r2SCAN+rVV10 gives 2-atom Bi nucleus on a substrate-free MoS2 monolayer with one S vacancy for every 16 top S sites (most stable configuration found, no reaction with the surface) (remark: this method missed its lab check; the flat form isn't level) an Eb/n relative to isolated gas-phase atoms (positive = bound) of 1.94 eV.
rev-vdW-DF2 predicts that Sb_2 supported on non-terminated Si(100) with a p(2×2) buckled-dimer structure (most stable configuration found, no reaction with the surface) (remark: the same calculation in r2SCAN+rVV10 missed its lab check) has an Eb/n relative to isolated gas-phase atoms (positive = bound) of 3.72 eV.
rev-vdW-DF2 gives a supported Sn_5 cluster on a single layer of MoSe2 (most stable configuration found, no reaction with the surface) (remark: the same calculation in r2SCAN+rVV10 missed its lab check; the program warned about an electronic state) an Eb/n relative to isolated gas-phase atoms (positive = bound) of 2.65 eV.
rev-vdW-DF2 gives a 5-atom Sn cluster on monolayer 1T-SnS2 (lowest form found, unreacted with the surface) (remark: the same calculation in r2SCAN+rVV10 missed its lab check; the program warned about an electronic state) an Eb/n relative to isolated gas-phase atoms (positive = bound) of 2.89 eV.